Simulation summary

Within PBE, CoNiGeSi in P2₁ (+3% biaxial strain in (010), no Poisson relaxation) is found to have an electronic DOS in a window of about ±0.2 eV centered on the Fermi energy of 0.490 states/eV per atom.

Within PBE, Co₃Cu₂ in P3m1 (biaxially strained by -1% in the (0001) plane) is found to have an electronic DOS in a window of about ±0.2 eV centered on the Fermi energy of 0.819 states/eV per atom, a spin polarisation in the vicinity of the Fermi level of -59.47 %, a maximum atom-resolved spin moment of 1.625 μ_B, a strain energy of 2.976 meV per atom and a mean in-plane normal stress in the tension-positive convention of -4.179 GPa.